First-principles data

## an O vacancy near the interface of GeO2 on Ge(111), 3.6 Å into the amorphous GeO2 from interface 1, at a site bonded to 2 Ge
TASK results
remark: one site in one model; shallow levels aren't counted
stable charge across the gap of Ge: 0.00 e